Relaxed structures from a DFT study of WF6 adsorbed on hydroxylated monoclinic ZrO2(-111), with 2.3 terminal OH, 2.3 bridging OH and 2.3 H2O per nm²

They can include metastable forms and reference structures, such as a clean host or a free molecule. Learned potentials proposed many of the starting structures, and made any amorphous part.

A slab (F6H24O84WZr36), relaxed in r2SCAN+rVV10 with the first 54 atoms held:
151
Lattice="11.9703 0 0 -4.9808 11.1149 0 0 0 32" pbc="T T F"
H 5.86 0.413 5.001
H 0.212 4.119 5
H 6.529 7.819 5
H 2.756 1.686 5.136
H 9.077 5.382 5.142
H 3.428 9.094 5.138
O 3.111 2.58 5.241
H 2.304 3.185 5.204
O -2.541 6.278 5.242
H 8.622 6.88 5.203
O 3.781 9.988 5.242
H 2.974 10.592 5.203
O 6.649 0.411 5.551
O 0.999 4.117 5.552
O 7.317 7.815 5.551
H 7.423 2.475 5.791
H 1.771 6.178 5.792
H -3.879 9.885 5.791
O 7.936 3.178 6.227
O 2.284 6.881 6.227
O -3.366 10.587 6.227
O 10.723 0.509 6.805
O 5.073 4.215 6.805
O -0.578 7.92 6.805
O 4.259 0.51 6.94
O -1.391 4.214 6.941
O 4.928 7.92 6.941
Zr 9.599 2.321 7.351
Zr 3.822 2.596 7.441
Zr 3.949 6.026 7.35
Zr -1.828 6.301 7.441
Zr -1.702 9.731 7.35
Zr 4.492 10.006 7.441
O 8.315 0.715 7.514
O 2.665 4.42 7.515
O -2.986 8.125 7.513
Zr 6.312 0.16 7.612
O 1.773 2 7.566
Zr 0.662 3.865 7.612
O 8.094 5.705 7.568
Zr 6.982 7.569 7.612
O 2.442 9.41 7.565
Zr 0.514 0.441 7.912
Zr 6.833 4.146 7.912
Zr 1.183 7.851 7.912
O 5.869 2.146 8.228
O 0.219 5.851 8.228
O 6.539 9.556 8.228
O -0.573 2.288 8.497
O 5.747 5.994 8.497
O 0.096 9.698 8.497
O 8.567 3.174 8.825
O 2.917 6.88 8.825
O -2.733 10.584 8.825
O 3.769 2.889 9.487
O -1.875 6.612 9.488
O 4.448 10.314 9.484
O 6.676 0.198 9.876
O 1.029 3.917 9.874
O 7.339 7.604 9.887
O 0.225 0.345 10.049
O 6.538 4.045 10.045
O 0.886 7.735 10.06
Zr 5.529 2.035 10.381
Zr -0.138 5.749 10.389
Zr 6.188 9.458 10.393
O 4.25 0.454 10.642
Zr -0.261 2.359 10.647
O -1.416 4.159 10.596
Zr 6.055 6.056 10.694
O 4.921 7.865 10.664
Zr 0.41 9.756 10.697
Zr 8.58 3.566 10.843
O 4.078 5.442 10.822
Zr -2.701 10.965 10.842
O 9.75 1.744 10.877
Zr 2.945 7.259 10.851
O -1.558 9.13 10.868
Zr 8.467 0.16 11.061
Zr 2.828 3.862 11.063
Zr -2.843 7.551 11.071
O 1.794 1.872 11.438
O 8.089 5.567 11.45
O 2.477 9.264 11.42
O 7.306 2.012 11.605
O 1.653 5.696 11.64
O -3.988 9.417 11.598
O 4.592 3.017 11.949
O -1.137 6.604 11.986
O 5.226 10.389 11.964
O -0.193 2.865 12.668
O 0.443 10.145 12.713
O 6.031 6.353 12.752
O 8.889 3.615 13.004
O 3.33 7.28 13.032
O -2.364 11.015 12.996
O 8.126 0.069 13.188
O 2.551 3.814 13.235
O -3.193 7.468 13.223
Zr 1.507 1.761 13.538
Zr 2.191 9.136 13.542
Zr 7.809 5.453 13.598
O 0.853 7.58 13.639
O 0.205 0.249 13.767
Zr 1.95 5.758 13.835
Zr -3.594 9.478 13.835
O 5.656 1.439 13.902
Zr 7.656 1.996 13.901
Zr 4.568 3.206 13.978
Zr -1.151 7.026 14
O 6.392 8.928 13.996
Zr 5.188 10.785 13.987
O 6.578 3.84 14.099
Zr -1.301 3.589 14.152
O 0.059 5.201 14.155
Zr 5.101 7.424 14.272
Zr -0.604 10.957 14.287
O 9.721 1.729 14.542
O -1.569 9.042 14.5
O 3.243 1.683 14.592
O 3.963 9.213 14.622
O -2.37 5.389 14.678
O 4.166 5.374 14.784
O 6.881 6.489 15.194
O 1.117 9.892 15.226
O 0.365 2.639 15.29
F 2.427 6.883 15.626
H 1.671 10.497 15.75
H 0.071 1.888 15.823
O -3.68 10.093 15.839
O 7.326 1.325 15.872
O 2.013 4.645 15.926
H 1.613 3.755 16.033
F 4.363 3.438 16.137
H 6.776 6.11 16.074
H 0.097 8.205 16.128
O -0.346 7.338 16.191
H 6.867 10.424 16.192
O 5.873 10.703 16.195
H 5.695 0.948 16.449
F 4.673 7.194 16.36
O 4.756 0.616 16.472
H 8.085 1.36 16.462
H 0.353 6.731 16.472
H -3.091 9.681 16.477
H 4.225 1.415 16.61
W 3.658 5.37 16.649
H 5.396 10.027 16.69
F 5.352 5.197 17.408
F 2.974 6.529 17.924
F 3.194 4.176 18.02

A slab (F6H24O84WZr36), relaxed in r2SCAN+rVV10 with the first 54 atoms held:
151
Lattice="11.9703 0 0 -4.9808 11.1149 0 0 0 32" pbc="T T F"
H 5.86 0.413 5.001
H 0.212 4.119 5
H 6.529 7.819 5
H 2.756 1.686 5.136
H 9.077 5.382 5.142
H 3.428 9.094 5.138
O 3.111 2.58 5.241
H 2.304 3.185 5.204
O -2.541 6.278 5.242
H 8.622 6.88 5.203
O 3.781 9.988 5.242
H 2.974 10.592 5.203
O 6.649 0.411 5.551
O 0.999 4.117 5.552
O 7.317 7.815 5.551
H 7.423 2.475 5.791
H 1.771 6.178 5.792
H -3.879 9.885 5.791
O 7.936 3.178 6.227
O 2.284 6.881 6.227
O -3.366 10.587 6.227
O 10.723 0.509 6.805
O 5.073 4.215 6.805
O -0.578 7.92 6.805
O 4.259 0.51 6.94
O -1.391 4.214 6.941
O 4.928 7.92 6.941
Zr 9.599 2.321 7.351
Zr 3.822 2.596 7.441
Zr 3.949 6.026 7.35
Zr -1.828 6.301 7.441
Zr -1.702 9.731 7.35
Zr 4.492 10.006 7.441
O 8.315 0.715 7.514
O 2.665 4.42 7.515
O -2.986 8.125 7.513
Zr 6.312 0.16 7.612
O 1.773 2 7.566
Zr 0.662 3.865 7.612
O 8.094 5.705 7.568
Zr 6.982 7.569 7.612
O 2.442 9.41 7.565
Zr 0.514 0.441 7.912
Zr 6.833 4.146 7.912
Zr 1.183 7.851 7.912
O 5.869 2.146 8.228
O 0.219 5.851 8.228
O 6.539 9.556 8.228
O -0.573 2.288 8.497
O 5.747 5.994 8.497
O 0.096 9.698 8.497
O 8.567 3.174 8.825
O 2.917 6.88 8.825
O -2.733 10.584 8.825
O 3.771 2.893 9.484
O -1.873 6.617 9.493
O 4.451 10.315 9.48
O 6.677 0.196 9.877
O 1.03 3.922 9.873
O 7.342 7.605 9.89
O 0.223 0.342 10.048
O 6.538 4.049 10.046
O 0.888 7.735 10.058
Zr 5.531 2.034 10.383
Zr -0.144 5.749 10.386
Zr 6.191 9.461 10.393
O 4.249 0.454 10.631
Zr -0.26 2.356 10.647
O -1.42 4.161 10.58
Zr 6.055 6.059 10.696
O 4.919 7.863 10.652
Zr 0.408 9.756 10.697
Zr 8.58 3.57 10.845
O 4.077 5.442 10.838
Zr 2.952 7.263 10.841
Zr -2.701 10.972 10.848
O 9.753 1.743 10.885
O -1.556 9.13 10.873
Zr 8.47 0.16 11.057
Zr 2.826 3.849 11.056
Zr -2.84 7.552 11.081
O 1.793 1.875 11.432
O 2.48 9.258 11.418
O 8.084 5.576 11.453
O 7.306 2.015 11.599
O 1.654 5.706 11.637
O -3.983 9.413 11.599
O 4.583 3.008 11.947
O -1.118 6.597 12.007
O 5.211 10.36 11.961
O -0.191 2.901 12.648
O 0.442 10.142 12.71
O 6.03 6.385 12.757
O 8.886 3.629 12.995
O -2.337 11.027 12.996
O 3.338 7.277 13.068
O 8.127 0.08 13.18
O 2.529 3.806 13.228
O -3.19 7.476 13.231
Zr 2.197 9.161 13.537
O 0.198 0.248 13.618
Zr 1.488 1.765 13.554
Zr 7.809 5.461 13.598
O 0.886 7.58 13.693
Zr 1.972 5.763 13.779
Zr -3.579 9.494 13.824
O 5.651 1.437 13.893
Zr 7.65 2.011 13.89
Zr 4.553 3.202 13.982
Zr -1.134 7.031 14.026
Zr 5.188 10.802 13.988
Zr -1.287 3.6 14.148
O 6.57 3.853 14.059
O 6.402 8.964 14.081
O 0.112 5.202 14.258
Zr 5.122 7.448 14.29
Zr -0.601 10.967 14.295
O 9.713 1.748 14.518
O -1.552 9.038 14.494
O 3.235 1.706 14.623
O 3.964 9.224 14.609
O -2.36 5.397 14.665
O 4.041 5.263 14.83
O 0.317 2.603 15.239
O 6.851 6.486 15.199
O 1.134 9.909 15.218
H 0.874 3.25 15.71
H 1.693 10.52 15.731
O -3.592 10.227 15.776
O 7.329 1.323 15.855
F 2.172 6.37 15.857
H 6.745 6.101 16.079
H 6.915 10.648 16.147
O 5.977 11.037 16.118
H 11.116 0.877 16.168
F 4.654 3.385 16.163
O -0.37 7.342 16.214
H -0.019 8.25 16.184
F 4.448 7.163 16.284
H 5.728 0.928 16.442
H 0.408 6.796 16.413
H -3.021 9.81 16.427
O 4.783 0.604 16.472
H 8.08 1.33 16.456
O 2.221 4.102 16.531
H 4.28 1.421 16.599
W 3.775 5.233 16.753
H 2.364 3.32 17.081
F 5.575 5.338 17.265
F 3.101 6.338 18.069
F 3.841 4.079 18.266

A slab (H24O84Zr36), relaxed in r2SCAN+rVV10 with the first 54 atoms held:
144
Lattice="11.9703 0 0 -4.9808 11.1149 0 0 0 28" pbc="T T F"
H 5.86 0.413 5.001
H 0.212 4.119 5
H 6.529 7.819 5
H 2.756 1.686 5.136
H 9.077 5.382 5.142
H 3.428 9.094 5.138
O 3.111 2.58 5.241
H 2.304 3.185 5.204
O -2.541 6.278 5.242
H 8.622 6.88 5.203
O 3.781 9.988 5.242
H 2.974 10.592 5.203
O 6.649 0.411 5.551
O 0.999 4.117 5.552
O 7.317 7.815 5.551
H 7.423 2.475 5.791
H 1.771 6.178 5.792
H -3.879 9.885 5.791
O 7.936 3.178 6.227
O 2.284 6.881 6.227
O -3.366 10.587 6.227
O 10.723 0.509 6.805
O 5.073 4.215 6.805
O -0.578 7.92 6.805
O 4.259 0.51 6.94
O -1.391 4.214 6.941
O 4.928 7.92 6.941
Zr 3.949 6.026 7.35
Zr -1.702 9.731 7.35
Zr 9.599 2.321 7.351
Zr 3.822 2.596 7.441
Zr -1.828 6.301 7.441
Zr 4.492 10.006 7.441
O 8.315 0.715 7.514
O 2.665 4.42 7.515
O -2.986 8.125 7.513
Zr 6.312 0.16 7.612
O 1.773 2 7.566
Zr 0.662 3.865 7.612
O 8.094 5.705 7.568
Zr 6.982 7.569 7.612
O 2.442 9.41 7.565
Zr 0.514 0.441 7.912
Zr 6.833 4.146 7.912
Zr 1.183 7.851 7.912
O 5.869 2.146 8.228
O 0.219 5.851 8.228
O 6.539 9.556 8.228
O -0.573 2.288 8.497
O 5.747 5.994 8.497
O 0.096 9.698 8.497
O 8.567 3.174 8.825
O 2.917 6.88 8.825
O -2.733 10.584 8.825
O 3.772 2.891 9.482
O -1.877 6.622 9.494
O 4.454 10.321 9.492
O 6.679 0.205 9.876
O 1.017 3.908 9.863
O 7.354 7.612 9.89
O 6.543 4.04 10.043
O 0.221 0.334 10.051
O 0.881 7.748 10.05
Zr 5.534 2.033 10.372
Zr -0.141 5.752 10.396
Zr 6.193 9.454 10.399
O 4.25 0.465 10.643
O -1.416 4.155 10.607
O 4.923 7.863 10.628
Zr -0.261 2.347 10.657
Zr 6.062 6.056 10.659
Zr 0.41 9.76 10.696
O 4.087 5.446 10.832
Zr 2.936 7.269 10.836
O 9.748 1.731 10.888
Zr 8.588 3.557 10.852
O -1.558 9.142 10.887
Zr -2.703 10.977 10.852
Zr 2.795 3.878 11.039
Zr 8.468 0.145 11.08
Zr -2.83 7.551 11.096
O 1.786 1.869 11.432
O 2.469 9.274 11.418
O 8.101 5.559 11.456
O 7.302 2.005 11.623
O 1.659 5.713 11.587
O -3.976 9.424 11.628
O 4.59 3.048 11.933
O -1.126 6.613 11.999
O 5.218 10.341 11.99
O -0.206 2.834 12.669
O 6.091 6.423 12.697
O 0.442 10.157 12.71
O 8.883 3.623 13.017
O 3.319 7.311 12.992
O -2.348 11.088 13.039
O 8.134 0.045 13.222
O 2.462 3.78 13.178
O -3.192 7.457 13.264
Zr 1.507 1.792 13.58
Zr 7.845 5.465 13.603
Zr 2.192 9.147 13.559
O 0.885 7.59 13.671
O 0.196 0.226 13.75
O 5.648 1.476 13.913
Zr 7.655 2.003 13.906
Zr 4.534 3.322 13.892
Zr 2.046 5.765 13.859
Zr -3.597 9.486 13.851
Zr -1.106 7.019 14.039
Zr 5.201 10.738 14.017
O 6.586 3.873 14.137
O 6.418 8.864 14.09
Zr -1.269 3.593 14.168
O 0.097 5.171 14.167
Zr 5.068 7.296 14.18
Zr -0.583 10.998 14.268
O 9.702 1.704 14.543
O 4.111 5.306 14.525
O -1.563 9.058 14.501
O 3.268 1.835 14.696
O -2.37 5.393 14.691
O 3.977 9.119 14.682
O 1.155 9.986 15.211
O 0.326 2.61 15.267
O 6.677 6.372 15.3
H 1.7 10.652 15.674
H 0.024 1.867 15.806
H 6.388 5.591 15.788
O 2.069 6.469 15.827
O -3.629 10.198 15.845
O 7.286 1.376 15.907
H 0.619 6.895 16.199
O -0.328 7.266 16.18
H -0.196 8.224 16.243
H 6.934 10.492 16.196
O 5.927 10.756 16.219
H 2.662 6.023 16.436
O 4.669 0.588 16.509
H 5.587 0.964 16.494
H 4.061 1.343 16.466
H 8.069 1.377 16.465
H -3.037 9.778 16.474
H 5.477 10.081 16.735
